Simulation summary

We ran AM05 on AlNi3Fe3Sb in No. 38 and found that its magnetic moment is 0.80 μB/atom. When NiCdCl4 in No. 82 is calculated with PBE, the magnetic moment is 0.33 μB/atom. When CrBO3 in No. 167 is calculated with HSE03, the magnetic moment is 0.60 μB/atom. We ran PBE on Tl2Ba2CuO6 in I4/mmm (+0.75% biaxial strain in the (100) plane) and found that its magnetic moment is 0.00 μB/atom. We ran revTPSS on Mn2Te3 in No. 148 and found that its magnetic moment is 0.00 μB/atom. We ran r²SCAN on CrZnF5 in No. 15 and found that its magnetic moment is 0.00 μB/atom. We ran LAK on CoMnLa in No. 74 and found that its magnetic moment is 1.18 μB/atom. We ran PBE on PdMnSbBi in No. 156 and found that its magnetic moment is 0.00 μB/atom. We ran PBEsol on CoCuBaAs2 in No. 22 and found that its magnetic moment is 0.00 μB/atom. When TaCrC2 in No. 123 is calculated with WC, the magnetic moment is 0.54 μB/atom. When MgAgCoSb in No. 31 is calculated with PBE, the magnetic moment is 0.06 μB/atom. When MnP-type FeAs (+3% biaxial strain in the (001) plane) is calculated with SCAN, the magnetic moment is 0.00 μB/atom. We ran PBEsol on MoCeBa2O6 in No. 123 and found that its magnetic moment is 0.13 μB/atom. We ran PBE on VSi4C5 in No. 156 and found that its magnetic moment is 0.08 μB/atom. When ReMoS3Se in P3m1 is calculated with rev-vdW-DF2, the magnetic moment is 0.07 μB/atom. We ran r²SCAN+rVV10 on CdMn3S4 in P-3m1 (at 1.5 GPa) and found that its magnetic moment is 0.62 μB/atom.